First-principles data

Task: estimate the DFT-PBEsol result for the (100) inverse trirutile Cr2WO6 surface [No. 136] (thickness t = 4.6 Å) (remark: not the ground state).
Answer: work function φ 5.18 eV

Task: estimate the DFT-PBEsol result for rock-salt ScP [Fm-3m].
Answer: density of states within about 0.4 eV of the Fermi energy 0.146 states/eV per atom

Task: estimate the DFT-r2SCAN result for the (010) Cd2Zn3Se2Te3 surface [No. 8] (thickness t = 8.6 Å).
Answer: surface energy σ 0.32 J/m2

Q: What does LAK give for SrS3 [Aea2]?
A: The formation energy from the elements is -1.27 eV/atom.

Task: estimate the vdW-DF3-opt2 result for the (110) Nb8V2Mo surface [No. 12] (thickness t = 8.7 Å).
Answer: density of states within about 0.2 eV of the Fermi energy 1.259 states/eV per atom

Q: What does DFT-r2SCAN give for Mn substituting for V in Nb3VS6 [P6322] (1 in 4)?
A: The density of states within about 0.4 eV of the Fermi energy is 0.191 states/eV per atom, the spin polarisation in the vicinity of the Fermi level is 34.48 %, the total spin moment m_s of the cell is 10.63 Bohr magnetons and the largest atomic spin magnetic moment is 4.295 Bohr magnetons.

Task: estimate the DFT-r2SCAN result for Cd replacing Si (Cd_Si) (site 2 of 2) in α-Si3N4 [No. 159] (1 of 12 replaced).
Answer: ΔE_sub 8.56 eV

Q: What does BEEF-vdW give for HfZrIn2N4 [No. 74] (remark: doubtful: it includes the strain energy of another functional's geometry)?
A: The formation energy from the elements is -0.58 eV/atom.

Task: estimate the DFT-r2SCAN result for the (110) AuCu4 surface [No. 87] (thickness t = 16.5 Å).
Answer: surface energy σ 1.69 J/m2
In the lab, Cu0.8Au0.2 (alloy) shows a mean surface energy of 1.16 J/m² (1123 K).

Q: What does PET-OMat-S (machine-learned potential) give for Ni7In3 [No. 12]?
A: The min. optical phonon freq. at Γ (imag. as negative) is 78.80 cm-1.

Task: estimate the DFT-r2SCAN result for the (11-20) RbNbCl6 surface [No. 148] (thickness t = 4.7 Å).
Answer: surface energy σ 0.06 J/m2

Q: What does DFT-r2SCAN give for a neutral Mo vacancy in Mo3Zn [Pm-3n] (32-atom cell)?
A: The average outward displacement of the defect's nearest neighbors is -0.003 Å and the largest atomic shift in the host crystal is 0.069 Å.

Task: estimate the DFT-HSE06 result for Ba3SrCa2Tc2O12 [No. 81] (remark: doubtful: it includes the strain energy of another functional's geometry).
Answer: formation energy from the elements -2.36 eV/atom

Q: What does DFT-r2SCAN give for Ta2WC3 [No. 139]?
A: The density of states within about 0.2 eV of the Fermi energy is 0.364 states/eV per atom.

Q: What does DFT-PBEsol give for a neutral vacancy on the Cu sublattice (V_Cu) in LaPtCu4 [No. 216] (24-atom supercell)?
A: The density of states within about 0.4 eV of the Fermi energy is 0.444 states/eV per atom.

Task: estimate the DFT-PBEsol result for Zn2MnNbO6 [No. 1].
Answer: total magnetic moment per atom 0.40 Bohr magnetons per atom

Task: estimate the DFT (LDA) result for LaBiO4 [No. 15].
Answer: reciprocal of the direction-averaged inverse hole effective mass 2.345 m_0

Q: What does DFT-HSE06 give for a (10-10) film of YbZnPb (about 8 Å thick, with Cd for the outermost Zn) (remark: doubtful)?
A: The density of states within about 0.2 eV of the Fermi energy is 0.486 states/eV per atom.

Q: What does DFT-r2SCAN give for Cd8SSe2Te5 [No. 25]?
A: The calculated widest DOS gap near the Fermi level E_F is 0.800 eV and the calculated energy gap between occupied and unoccupied states is 0.800 eV.

Q: What does MACE-MPA-0 (machine-learned potential) give for Co4Zn [No. 87]?
A: The atomic volume is 11.5 Å^3/atom.

Q: What does DFT (LDA) give for a neutral Sn interstitial in K2CdSn [Cmcm] (32-atom cell)?
A: The calculated energy gap between occupied and unoccupied states is 0.000 eV.

Q: What does DFT-HSE06 give for LaMn4Se8 [No. 166]?
A: The largest atomic spin magnetic moment is 3.959 Bohr magnetons.

Q: What does DFT-HSE06 give for Nb replacing Hf (Nb_Hf) in MgHfPt2Bi2 [No. 43] (1 of 4 replaced)?
A: The calculated energy gap between occupied and unoccupied states is 0.000 eV.

Task: estimate the PET-OMat-S+D3(BJ) (machine-learned potential) result for Zr2Sn3Se10 [No. 12].
Answer: bulk elastic modulus 35 GPa